AlGe₃O₈ in Immm, #71
functional: r2SCAN
transport spin polarisation P_t (negative for minority spin): 0.00 %
minimum plasma frequency over all directions: 1.93 eV
ħω_p (largest principal component): 1.98 eV
resistivity × mean free path (ρλ): 28.6 10⁻¹⁶ Ω m²
(ρλ)_min (best transport axis): 26.7 10⁻¹⁶ Ω m²
ρλ along the worst axis: 32.8 10⁻¹⁶ Ω m²

BiGeO4 in I41/a
functional: r²SCAN+rVV10
transport spin polarisation P_t (negative for minority spin): 0.00 %
rms Fermi velocity: 2.10 10⁵ m/s
minimum plasma frequency over all directions: 1.78 eV
resistivity × mean free path (ρλ): 32.4 10⁻¹⁶ Ω m²
(ρλ)_min (best transport axis): 31.8 10⁻¹⁶ Ω m²
ρλ along the worst axis: 32.7 10⁻¹⁶ Ω m²

ordered TaGe₀.₂₅Si₁.₇₅ in P6₂22, #180
functional: r2SCAN
transport spin polarisation P_t (negative for minority spin): 0.00 %
minimum plasma frequency over all directions: 2.95 eV
ħω_p (largest principal component): 3.44 eV
resistivity × mean free path (ρλ): 23.5 10⁻¹⁶ Ω m²
(ρλ)_min (best transport axis): 21.1 10⁻¹⁶ Ω m²
ρλ along the worst axis: 30.8 10⁻¹⁶ Ω m²

ordered TiGe₀.₂₅Si₁.₇₅ in P1̄, #2
functional: r2SCAN
transport spin polarisation P_t (negative for minority spin): 0.00 %
minimum plasma frequency over all directions: 2.06 eV
ħω_p (largest principal component): 3.37 eV
resistivity × mean free path (ρλ): 27.0 10⁻¹⁶ Ω m²
(ρλ)_min (best transport axis): 21.5 10⁻¹⁶ Ω m²
ρλ along the worst axis: 47.4 10⁻¹⁶ Ω m²